First-principles data

## LiTiAs [P6₃/mmc, no. 194]
r2SCAN results
density: 4.58 g/cm³
cohesive energy: 3.65 eV/atom
states at Fermi level: 0.623 per eV per atom

## Ru₂AsP [P2₁/m, no. 11]
r2SCAN+rVV10 results
density: 8.99 g/cm³
energy above competing phases: 46 meV/atom
cohesive energy: 5.47 eV/atom
states at Fermi level: 0.17 per eV per atom

## pyrochlore yttrium dititanate [Fd-3m, no. 227]
r2SCAN results
density: 4.98 g/cm³
energy above competing phases: 9 meV/atom
cohesive energy: 7.05 eV/atom
experiment: density 5030 kg/m³

## TaMoO₄ [I4₁md, no. 109]
r2SCAN results
density: 7.96 g/cm³
energy above competing phases: 53 meV/atom
cohesive energy: 6.70 eV/atom

## PbGd₄Se₃ [R-3m, no. 166]
r2SCAN+rVV10 results
density: 8.52 g/cm³
energy above competing phases: 35 meV/atom
cohesive energy: 5.24 eV/atom
states at Fermi level: 0.46 per eV per atom

## silicon carbide [P3m1, no. 156]
r2SCAN results
density: 3.18 g/cm³
cohesive energy: 6.34 eV/atom
experiment: SiC (α, P63mc): density 3220 kg/m³ (298 K); SiC (β, F-43m): cohesive energy 1227 kJ/mol (0 K, from formation enthalpies)

## Na₃AsSe₃ [P2₁3, no. 198]
r2SCAN+rVV10 results
density: 3.69 g/cm³
energy above competing phases: -42 meV/atom
cohesive energy: 3.03 eV/atom

## Mn₈Ir₉Au₅Al₄ [P4/mmm, no. 123]
r2SCAN results
density: 14.28 g/cm³
energy above competing phases: 37 meV/atom
cohesive energy: 5.24 eV/atom
states at Fermi level: 0.38 per eV per atom